DFT results

* NiSi(111) slab with one Hf atom substituted at the Ni site 0.5 Å below its Ni/Si-terminated surface, axes b < a < c: r2SCAN+rVV10 on rescaled rev-vdW-DF2 geometries (remark: the same calculation in rev-vdW-DF2 missed its lab check on pure metals; metastable, as a structure with a displaced host atom lies lower) substitution energy of Hf for Ni relative to solid Hf and ferromagnetic bulk Ni 0.13 eV
* substitutional In at a lattice site 4.0 Å below the ferromagnetic Ni(111) surface: rev-vdW-DF2 (remark: this method missed its lab check on pure metals) formation energy of substitutional In on the Ni site relative to InH3(g) − 3/2 H2(g) and ferromagnetic Ni(s) -1.72 eV
* Al3Sc(111) slab with one H atom substituted at the Sc site 2.6 Å below its Al/Sc-terminated surface, H sits at the side of the vacancy, whose formation is included: r2SCAN+rVV10 on rescaled rev-vdW-DF2 geometries (remark: the same calculation in rev-vdW-DF2 missed its lab check on pure metals; metastable, as the impurity lies lower away from the site) substitution energy (H taken from gaseous ½ H2, Sc returned to solid Sc) 2.67 eV, seg. energy (ref. like site at depth 4.9 Å, negative favors this site) -0.44 eV
* Cu(100) with one Cu atom 1.8 Å below the surface replaced by Br: r2SCAN+rVV10 on rescaled rev-vdW-DF2 geometries (remark: the same calculation in rev-vdW-DF2 missed its lab check on pure metals; metastable, as the impurity lies over 1 eV lower away from the site) reaction energy for substituting Br for Cu, consuming HBr(g) and yielding ½ H2(g) and Cu(s) 2.58 eV, seg. energy (ref. like site at depth 5.4 Å, negative favors this site) 0.11 eV
* Ti5Si3(0001) slab with one Ru atom substituted at the Ti site 5.1 Å below its Si/Ti-terminated surface: RPBE on rescaled rev-vdW-DF2 geometries (remark: the same calculation in rev-vdW-DF2 missed its lab check on pure metals) formation energy of substitutional Ru on the Ti site (referenced to the elemental solids) 0.64 eV
* stepped Rh(211) with one Rh atom at a depth of 0.7 Å replaced by P: rev-vdW-DF2 (remark: this method missed its lab check on pure metals) formation energy of substitutional P at the Rh site relative to PH3(g) − 3/2 H2(g) and Rh(s) -1.94 eV, seg. energy (ref. like site at depth 4.5 Å, negative favors this site) -1.57 eV
* O in place of one Si atom 0.4 Å below the Sc-terminated ScSi(010) surface, axes c < a < b, O relaxes off the site: RPBE on rescaled rev-vdW-DF2 geometries (remark: the same calculation in rev-vdW-DF2 missed its lab check on pure metals; metastable, as a structure with a displaced host atom lies lower) O_Si defect formation energy with chemical potentials from gas-phase H2O minus H2 for O and the elemental solid for Si -0.28 eV, seg. energy (ref. like site at depth 5.4 Å, negative favors this site) -0.74 eV
* Br_Ir defect 3.5 Å beneath the Si-terminated (011) surface of IrSi, axes b < a < c: RPBE on rescaled rev-vdW-DF2 geometries (remark: the same calculation in rev-vdW-DF2 missed its lab check on pure metals; a whole plane shifted sideways, so it may depend on the slab's size; metastable, as a structure with a displaced host atom lies lower) reaction energy for substituting Br for Ir, consuming HBr(g) and yielding ½ H2(g) and Ir(s) 4.53 eV
* Ge in place of one Rh atom 2.3 Å below the Al/Rh-terminated RhAl(110) surface: r2SCAN+rVV10 on rescaled rev-vdW-DF2 geometries (remark: the same calculation in rev-vdW-DF2 missed its lab check on pure metals; metastable, as a structure with a displaced host atom lies lower) formation energy of substitutional Ge on the Rh site (referenced to the elemental solids) 3.08 eV, seg. energy (ref. like site at depth 4.3 Å, negative favors this site) -0.90 eV
* N_Si in RhSi(011) (MnP type, Si termination, depth 1.4 Å), axes b < a < c, N relaxes off the site: rev-vdW-DF2 (remark: this method missed its lab check on pure metals) formation energy of substitutional N at the Si site relative to NH3(g) − 3/2 H2(g) and Si(s) 3.90 eV, seg. energy (ref. like site at depth 4.2 Å, negative favors this site) -0.73 eV
* W in place of one Ti atom 4.2 Å below the Al-terminated γ-TiAl(110) surface, indices of the four-atom cell: r2SCAN+rVV10 on rescaled rev-vdW-DF2 geometries (remark: the same calculation in rev-vdW-DF2 missed its lab check on pure metals; the slab may have a lower magnetic state) formation energy of substitutional W on the Ti site (referenced to the elemental solids) 0.69 eV
* Sb substituting for one Si atom at a depth of 5.6 Å in Si-terminated ZrSi2(021), axes c < a < b: RPBE on rescaled rev-vdW-DF2 geometries (remark: the same calculation in rev-vdW-DF2 missed its lab check on pure metals) formation energy of substitutional Sb at the Si site relative to SbH3(g) − 3/2 H2(g) and Si(s) 0.32 eV
* F substituting for one Si atom in the topmost atomic layer of Si-terminated C54 TiSi2(111), axes a < b < c, F relaxes off the site: r2SCAN+rVV10 on rescaled rev-vdW-DF2 geometries (remark: the same calculation in rev-vdW-DF2 missed its lab check on pure metals; the clean surface is partly reconstructed) reaction energy for substituting F for Si, consuming HF(g) and yielding ½ H2(g) and Si(s) -1.06 eV, seg. energy (ref. like site at depth 4.4 Å, negative favors this site) -2.90 eV
* O in place of one Ru atom in the top plane of the Ru(0001) surface, O relaxes off the site: r2SCAN+rVV10 on rescaled rev-vdW-DF2 geometries (remark: the same calculation in rev-vdW-DF2 missed its lab check on pure metals) O_Ru defect formation energy with chemical potentials from gas-phase H2O minus H2 for O and the elemental solid for Ru 1.02 eV, seg. energy (ref. like site at depth 4.2 Å, negative favors this site) -2.83 eV
* Mo(100) with one Mo atom 3.0 Å below the surface replaced by Mg: rev-vdW-DF2 (remark: this method missed its lab check on pure metals) formation energy of substitutional Mg on the Mo site (referenced to the elemental solids) 0.67 eV
* O-doped stepped Ir(211) (one substitutional dopant in the top plane), O relaxes off the site: rev-vdW-DF2 (remark: this method missed its lab check on pure metals) O_Ir defect formation energy with chemical potentials from gas-phase H2O minus H2 for O and the elemental solid for Ir 0.53 eV, seg. energy (ref. like site at depth 4.6 Å, negative favors this site) -3.62 eV